Computed values

[HSE06 hybrid DFT] CrO4Rh in P21/c: calculated band gap = 0.00 eV
[r2SCAN meta-GGA] Mo4Nb2V5 in P-1: imaginary dielectric function ε2 (interband only) at 0.5 eV = 123, imaginary dielectric function ε2 (interband only) at 0.75 eV = 58, imaginary dielectric function ε2 (interband only) at 1 eV = 38, imaginary dielectric function ε2 (interband only) at 1.25 eV = 33, imaginary dielectric function ε2 (interband only) at 1.5 eV = 31, imaginary dielectric function ε2 (interband only) at 2 eV = 28
[r2SCAN+rVV10] C3H12F3N in Pnma: effective electron mass in the b direction = 0.92 mₑ, electron effective mass along c = 0.97 mₑ, electron m* (∥ a) = 1.6 mₑ
[r2SCAN meta-GGA] PSbTi2 in P63/mmc: compression modulus = 121 GPa
[r2SCAN meta-GGA] BaPt(BO3)2 in R-3: hull distance = 26 meV per atom, cohesive energy = 5.91 eV per atom, volumetric mass density = 5.97 g/cm³, spin-orbit-corrected formation energy per atom = -2.204 eV per atom
[r2SCAN meta-GGA] Ag2Au8Zn3 in Cmmm: colour parameter L* = 90, a* value = 0.00, b* = 11, C* (CIELAB color) = 11
[r2SCAN+U] Mn2O6Sr in P-31m: ΔHf = -1.88 eV per atom
[r2SCAN+rVV10] (H3O)SO3Cl in Pnma: conduction-band effective mass = 1.70 mₑ
[r2SCAN meta-GGA] BC3V6 in P21/m: real part of the dielectric function at 633 nm = 1.8, absorptive part ε2 of the complex permittivity for 633 nm light = 26
[r2SCAN meta-GGA] CuHfInSe3 in P21/m: hole mass along the b-axis = 0.79 mₑ, effective hole mass along a direction tilted 20° from the normal to the a–b plane = 1.4 mₑ, effective hole mass along a direction 20° from the a axis = 5.5 mₑ
[r2SCAN meta-GGA] LaO6RuSr2 in P21/c: shear modulus = 52.4 GPa, E-modulus = 139 GPa, negative ratio of transverse to axial strain = 0.33, volumetric mass density = 5.79 g/cm³, modulus of hydrostatic compression = 134 GPa, universal anisotropy factor AU = 0.67
[r2SCAN meta-GGA] Ba4NaO12Pu3 in C2/m: electron effective mass mn* (density of states) = 15 mₑ, effective DOS Nc (T = 300 K) = 1.4e+21 per cm³, gap to the next-higher conduction band in the same spin channel = 0.00 eV, hole effective mass mh* = 6.1 mₑ, density-of-states mass md* for holes = 6.4 mₑ, Nv at 300 K = 4.1e+20 per cm³